| crystal | symmetry | theory | remark | magnetic moment [μB/atom] |
|---|---|---|---|---|
| Zr2AlB6 | P6/mmm | r2SCAN | - | 0.00 |
| AgCu2PS4 | Pmn2_1 | r2SCAN | - | 0.00 |
| Hf5Si3 | P6_3/mcm | PBEsol | - | 0.00 |
| MgFeSn4 | I4/mcm | r2SCAN | - | 0.00 |
| Sr2GeN2 | Cmce | r2SCAN | - | 0.00 |
| LuPdGa2 | Cmcm | r²SCAN+rVV10 | - | 0.00 |
| IrAsSe | P2_13 | r²SCAN+rVV10 | - | 0.00 |
| SrCaZr7O16 | R3 | r²SCAN0 | - | 0.00 |
| Sr3B2S6 | R-3c | r2SCAN | - | 0.00 |
| SnSb2Te3 | P3m1 | r²SCAN+rVV10 | - | 0.00 |
| Ba2YAg5S6 | C2/m | r2SCAN | - | 0.00 |
| Sr4CoTaO8 | Cmmm | r2SCAN | - | 0.00 |
| LuAl3C3 | P63/mmc | HSE06 | - | 0.00 |
| Mg4Mo2O9 | P-3c1 | r2SCAN | - | 0.00 |
| Ti2V2Co | I4/mmm | r2SCAN | the magnetic order is undecided | 0.00 |
| MgCo16Ru47 | Cm | r2SCAN | - | 0.01 |
| Ca2HgZnSe4 | I-42m | r2SCAN | - | 0.00 |
| CuPdAsSe2 | Cmc2_1 | r2SCAN | - | 0.00 |
| MgCu5 | R32 | r2SCAN | - | 0.00 |
| TlFeO3 | Pnma | r²SCAN+U | - | 0.00 |
| Hf6NiAl2 | P-62m | r2SCAN | - | 0.00 |
| SrZnOSe | P6_3mc | HSE06 | - | 0.00 |
| Fe53Bi | R32 | r2SCAN | - | 2.71 |
| Nb5S4 | I4/m | r2SCAN | - | 0.00 |